crystal, symmetry, theory, result
CaCu4Y, Imm2, r2SCAN meta-GGA, unscreened free-carrier plasma energy ħω_p 4.44 eV; minimum unscreened plasma energy over polarizations 3.83 eV; lowest plasmon energy 12.13 eV; −ε1/ε2 at 633 nm 0.70; solar absorptance of an opaque sample 34 %; daylight transmittance of a 10 nm film 33 %
Ga3Rh2Ru, P-3m1, r2SCAN meta-GGA, unscreened free-carrier plasma energy ħω_p 4.96 eV; minimum unscreened plasma energy over polarizations 4.36 eV; lowest plasmon energy 19.59 eV; solar absorptance of an opaque sample 47 %; daylight transmittance of a 10 nm film 28 %; width of the hyperbolic frequency range 0.00 eV
AuFe2Ni, P4/mmm, r2SCAN meta-GGA, unscreened free-carrier plasma energy ħω_p 6.80 eV; minimum unscreened plasma energy over polarizations 6.66 eV; −ε1/ε2 at 633 nm 0.41; solar absorptance of an opaque sample 33 %; daylight transmittance of a 10 nm film 24 %; width of the hyperbolic frequency range 0.00 eV
Nb2Ta3, I4/mmm, r2SCAN meta-GGA, unscreened free-carrier plasma energy ħω_p 8.45 eV; minimum unscreened plasma energy over polarizations 8.09 eV; lowest plasmon energy 13.79 eV; −ε1/ε2 at 633 nm 0.32; solar absorptance of an opaque sample 32 %; daylight transmittance of a 10 nm film 36 %
Ca2In2Mg15, R-3m, r2SCAN meta-GGA, unscreened free-carrier plasma energy ħω_p 3.57 eV; minimum unscreened plasma energy over polarizations 3.38 eV; lowest plasmon energy 10.67 eV; −ε1/ε2 at 633 nm 1.4; solar absorptance of an opaque sample 20 %; daylight transmittance of a 10 nm film 20 %
Ir2SrZn3, P6/mmm, r2SCAN meta-GGA, unscreened free-carrier plasma energy ħω_p 4.33 eV; minimum unscreened plasma energy over polarizations 2.52 eV; lowest plasmon energy 13.01 eV; −ε1/ε2 at 633 nm 0.48; solar absorptance of an opaque sample 38 %; daylight transmittance of a 10 nm film 34 %
Ir4Ti5Zn, P4/mmm, r2SCAN meta-GGA, unscreened free-carrier plasma energy ħω_p 4.84 eV; minimum unscreened plasma energy over polarizations 2.71 eV; lowest plasmon energy 13.18 eV; solar absorptance of an opaque sample 42 %; daylight transmittance of a 10 nm film 25 %; width of the hyperbolic frequency range 0.00 eV
CrPTa, P4/nmm, r2SCAN meta-GGA, unscreened free-carrier plasma energy ħω_p 3.17 eV; minimum unscreened plasma energy over polarizations 2.59 eV; lowest plasmon energy 22.15 eV; solar absorptance of an opaque sample 40 %; daylight transmittance of a 10 nm film 14 %; width of the hyperbolic frequency range 0.00 eV